{"formula": "HfO2", "sg": "Pca21", "case": "Ti on Hf's site next to interstitial H, charge -3, spin 1, about C1 symmetry, nucleus: Hf with 7 O at 2.06 to 2.23 Å, 3.37 Å from the atom with the most spin", "xc": "DD-PBE0 on HSE06 geometries", "remark": "hardly checked against measurements for such a metal; the electron may be partly the host's own; the isotropic part lacks core polarization", "isotropic hyperfine coupling constant of ¹⁷⁷Hf [MHz]": 3.19, "axial part (A∥ − A_iso)/2 of the ¹⁷⁷Hf hyperfine tensor [MHz]": 0.12}